First-principles data

Crystal	Space group	measured	Method	Remark	Result
HfRuSi	P-62m	-	r2SCAN meta-GGA	-	calculated VBM–CBM gap 0.0 eV
cesium cadmium aluminum selenide CsCdAlSe3	C2	-	r2SCAN meta-GGA	-	formation energy from the elements -1.1 eV/atom
ThNiBN	P4/nmm	-	r2SCAN meta-GGA	-	largest atomic magnetic moment 0.35 Bohr magnetons; volume magnetization μ0M 0.00 T; absolute value of the spin polarization at EF 0.0 %; energy by which FM order is favored over the best competing order -5 meV per magnetic atom
praseodymium gold antimonide Pr2AuSb4	P-4m2	-	DFT (PBEsol)	-	formation energy from the elements -0.8 eV/atom
BaMn2As2 (barium manganese arsenide)	I4/mmm	-	r2SCAN+rVV10	-	formation energy from the elements -1.0 eV/atom
thallium neptunium oxide Tl2Np2O7	C2/m	-	r2SCAN meta-GGA	-	largest atomic magnetic moment 0.86 Bohr magnetons; volume magnetization μ0M 0.00 T; energy by which FM order is favored over the best competing order -8 meV per magnetic atom
PbNiO3	Pnma	-	r2SCAN meta-GGA	-	largest atomic magnetic moment 1.53 Bohr magnetons; volume magnetization μ0M 0.00 T; absolute value of the spin polarization at EF 0.0 %; energy by which FM order is favored over the best competing order -83 meV per magnetic atom
scandium silicide Sc5Si3	P63/mcm	density = 3.3 g/cm³ (Mn5Si3 type)	r2SCAN meta-GGA	-	mass per unit volume 3.27 g cm⁻³; ΔE vs. competing phases -90 meV/atom; atomization energy per atom 5.08 eV/atom; N(EF) 0.60 per eV per atom
barium neodymium chromium oxide BaNdCr2O6	Fm-3m	-	DFT (PBE)	4f moments left out	largest atomic magnetic moment 1.84 Bohr magnetons; volume magnetization μ0M 0.00 T; absolute value of the spin polarization at EF 0.0 %; energy by which FM order is favored over the best competing order -115 meV per magnetic atom
ordered K2Mg0.5Zn0.5Si	C2/m	-	r2SCAN meta-GGA	-	formation energy from the elements -0.1 eV/atom
sodium chromium oxide NaCrO4	Cmcm	-	r2SCAN meta-GGA	-	mass per unit volume 2.39 g cm⁻³; ΔE vs. competing phases 240 meV/atom; atomization energy per atom 4.21 eV/atom
PdPtBe	Cmcm	-	r2SCAN meta-GGA	-	magnetic moment 0.0 Bohr magnetons per atom
strontium iron nickel arsenide Sr2Fe3NiAs4	Ccce	-	r2SCAN meta-GGA	-	mass per unit volume 5.99 g cm⁻³; ΔE vs. competing phases 5 meV/atom; atomization energy per atom 4.03 eV/atom; N(EF) 0.32 per eV per atom
PN4H8I	P4/nbm	-	r2SCAN+D4	-	mass per unit volume 2.16 g cm⁻³; ΔE vs. competing phases 5 meV/atom
KNaCd3O4	Cm	-	r2SCAN meta-GGA	-	mean atomic volume 17 A^3/atom
RbPt2Br5	C2/c	-	r2SCAN+rVV10	-	formation energy from the elements -0.6 eV/atom